AsOF [Cc], substitutional Si impurity at the As site (Si_As), 1 in every 12 substituted
functional: HLE17
remark: doubtful: differences from other cells or methods may come from unequal k-meshes, smearings or other settings
largest single-site spin moment (m_max): 0.380 μ_B